First-principles data

compound & symmetry & case & functional & remark & defect formation energy [eV] \\
\hline
wurtzstannite Cu₂MnGeSe₄ & - & neutral Ge vacancy, 32-atom simulation cell, with respect to the elemental phases & hybrid DFT (HSE06) & doubtful: it includes the strain energy of another functional's geometry & 3.85 \\
Mo₄Cr₅ & I4/mmm & neutral Cr vacancy (8-fold site), supercell of 27 atoms, under molybdenum-rich conditions & hybrid DFT (HSE06) & doubtful: it includes the strain energy of another functional's geometry & 3.78 \\
copper(I) hexafluoroantimonate & R3̄ & neutral native F interstitial, 32-atom simulation cell, with respect to the elemental phases & DFT (r2SCAN) & - & -2.15 \\
Ca5Mg & P-62m & neutral Ca-on-Mg antisite, 36-atom cell, Ca-rich & DFT-PBEsol & - & 0.13 \\
Ti₅GaSi₂ & I4/mcm & neutral Ga on the Ti site (11-fold site), 32-atom simulation cell, with respect to the elemental phases & optPBE-vdW & doubtful: it includes the strain energy of another functional's geometry & 1.14 \\
MnFeSi2 & P4/mmm & neutral Si-on-Fe antisite, 32-atom cell, from the pure elements & PET-OMat-S (machine-learned potential) & - & 2.33 \\
KAlSiO₄ & I4̄ & neutral Si on the Al site, 28-atom simulation cell, with respect to the elemental phases & hybrid DFT (HSE06) & doubtful: it includes the strain energy of another functional's geometry & 3.93 \\
Ti₄GaC₂S & P6̄m2 & neutral S on the C site, 32-atom simulation cell, with respect to the elemental phases & hybrid DFT (HSE06) & doubtful: it includes the strain energy of another functional's geometry & 0.34 \\
LaHfP₂ & R3̄m & neutral P vacancy, 28-atom simulation cell, with respect to the elemental phases & DFT (r2SCAN) & - & 3.73 \\
RuTlOCl₄ & - & neutral Cl vacancy in a sheet, 28-atom simulation cell, with respect to the elemental phases & SevenNet-l3i5 (machine-learned potential) & - & 0.45 \\
Ti₄CoBi₂ & C2/c & neutral Co vacancy, 28-atom simulation cell, with respect to the elemental phases & DFT (r2SCAN) & - & 2.90 \\
CrAu₃ & I4/mmm & neutral interstitial N, supercell of 32 atoms, under gold-rich conditions & r2SCAN+rVV10 & doubtful: it includes the strain energy of another functional's geometry & 2.11 \\